Simulation summary

r²SCAN+rVV10 predicts that an isolated slab with 4 metal-atom layers built from bulk non-polar Pbcn ZrO2 in the (110) orientation (Miller indices referred to a 5.0 × 5.6 × 5.2 Å cell, 2 H2O adsorbed per 39 Å² surface cell on each side) (remark: this method missed its lab check; the Pbcn crystal isn't quite a minimum; the bare film is only metastable; it may have no barrier to the lower form; only metastable) has an adsorption energy per H2O relative to the bare film (negative if favorable) of -1.961 eV. LDA on r²SCAN+rVV10 geometries gives a free-standing HfO2 slab (parent phase: tetragonal P42/nmc, orientation: (112), cation layers: 8) (indices referred to a 3.6 × 3.6 × 5.2 Å cell, 1 O adsorbed as peroxide per 36 Å² surface cell on each side) (remark: not checked against measurements; the bare film is only metastable) a ΔE per O added as peroxide (from bare film + O2, ΔE < 0 favourable) of -0.880 eV. PBEsol on r²SCAN+rVV10 geometries predicts that an isolated AlN(0001) slab of 6 cation planes built from the P6_3mc wurtzite phase (NH2⁻/H⁺ adsorbed on the positive/negative polar surface, 3 of each per 2×2 supercell of area 33 Å²) (remark: not checked against measurements; the bare film is only metastable) has a total-energy change per pair of compensating surface charges, relative to the bare film, with NH3 consumed (negative if favored) of -4.248 eV. r²SCAN on r²SCAN+rVV10 geometries predicts that an isolated ZnO(0001) slab of 6 cation planes built from the P6_3mc wurtzite phase (OH⁻/H⁺ adsorbed on the positive/negative polar surface, 4 of each per 2×2 supercell of area 36 Å²) (remark: not checked against measurements; unsure, as the film's gap is nearly or fully closed in r2SCAN+rVV10; without spin, though a triplet is lower in r2SCAN+rVV10; includes the effect of the field from its faces' net charge; the bare film is only metastable) has a total-energy change per pair of compensating surface charges, relative to the bare film, with H2O consumed (negative if favored) of -0.767 eV. PBEsol on r²SCAN+rVV10 geometries predicts that a free-standing (101) slab of polar orthorhombic (Pca21) Hf0.5Zr0.5O2 with 8 cation layers (polar axis: c, ordering: alternate Hf and Zr planes, adsorbates per 37 Å²: 2 OH⁻ on positive face, 2 H⁺ on negative face) (remark: not checked against measurements; includes the effect of the field from its faces' net charge; the bare film is only metastable; it may have no barrier to the lower form; only metastable) has a total-energy change per pair of compensating surface charges, relative to the bare film, with H2O consumed (negative if favored) of -1.756 eV.